Simulation summary

formula	symmetry	case	method	remark	formation energy [eV per atom]	lab value
GeBiSbTe4	I-4m2	-	GGA-PBEsol	-	-0.02	-
orthorhombic MnNbS₄	Amm2	-	DFT-LDA	doubtful: it includes the strain energy of another functional's geometry	-0.89	-
HfPd6Ge3Si3	P-6m2	-	PET-OMat-S (machine-learned potential)	-	-0.34	-
trigonal Ga₂InB₃N₆	P3m1	-	GGA-PBE	-	-0.17	-
monoclinic CsP₂BiSe₆	P2₁	-	PET-OMat-S (machine-learned potential)	-	-0.42	-
trigonal Pt₃Ni₅Ge₂Si₂	P3m1	-	GGA-PBE	doubtful: it includes the strain energy of another functional's geometry	-0.37	-
trigonal MgCu₂S₂Se	P3m1	-	PET-OMAD-S (machine-learned potential)	-	-0.46	-
LiSbSeTe	-	sheet	MACE-MPA-0 (machine-learned potential)	-	-0.52	-
tetragonal CSi₅	I4̄m2	-	GGA-PBEsol	-	0.23	-
Rb4Mg3NiF12	Cmmm	-	PBE+U	-	-3.31	-
Pb8S2Se3Te3	Pmm2	-	DFT-LDA	-	-0.44	-
tetragonal SnNbGe₂	P4̄m2	-	GGA-PBEsol	-	0.57	-
tetragonal La₆ZnInC₂	P4/mmm	-	GGA-PBE	doubtful: it includes the strain energy of another functional's geometry	-0.22	-
cubic Cs₄ZnCl₆	Im3̄m	-	GGA-PBEsol	-	-1.77	-
tetragonal Ba₂SnTiO₆	P4mm	-	SevenNet-l3i5 (machine-learned potential)	-	-2.65	-
trigonal HfSn₃S₇Se	P3m1	-	PET-MAD-S 1.6+D3(BJ) (machine-learned potential)	-	-0.88	-
orthorhombic Fe₆Co₅Pd	Pmmm	-	GGA-PBEsol	-	0.02	-
monoclinic GaVC₂	Cm	-	PET-OMAD-S (machine-learned potential)	-	0.41	-
monoclinic TiPtTe₄	P2/m	-	r2SCAN meta-GGA	doubtful: it includes the strain energy of another functional's geometry	-0.51	-
trigonal HfCrC	P3m1	-	revPBE	-	-0.28	-
monoclinic Re₂W₃S₅Se₅	Cm	-	PET-OMAD-S (machine-learned potential)	doubtful: it includes the strain energy of another functional's geometry	-0.56	-
Pb2CdSn2Te5	P4mm	-	PET-MAD-S 1.6 (machine-learned potential)	-	-0.21	-
rhombohedral Ga₂ScAlO₆	R3	ordered R3 structure with 88% unlike-atom pairs	DFT-LDA	doubtful: it includes the strain energy of another functional's geometry	-2.89	-
trigonal K₃As₅O₉	P31m	-	MACE-MPA-0 (machine-learned potential)	-	-1.57	-
cubic LaOs₄Bi₁₂	Im3̄	-	GGA-PBE	-	0.17	-
cubic Sr₂FeI₆	Fm3̄m	-	SevenNet-l3i5 (machine-learned potential)	-	-1.03	-
cubic perovskite yttrium monoaluminate	-	-	GGA-PBE	-	-3.20	YAlO3 (perovskite, Pnma): formation enthalpy -1813.4 kJ/mol (298 K)
TiCrN2	P-3m1	-	rSCAN	doubtful: it includes the strain energy of another functional's geometry	-1.35	-
CoPt3Sn4	R3m	-	r2SCAN meta-GGA	doubtful: it includes the strain energy of another functional's geometry	-0.20	-
Al4As3Sb	Pmm2	-	PET-OMat-S (machine-learned potential)	-	-0.38	-
orthorhombic Li₂Pt₅Zn₅	Cmm2	-	r2SCAN meta-GGA	doubtful: it includes the strain energy of another functional's geometry	-0.43	-
orthorhombic CSi₂O₆	C222	-	GGA-PBE	-	-2.08	-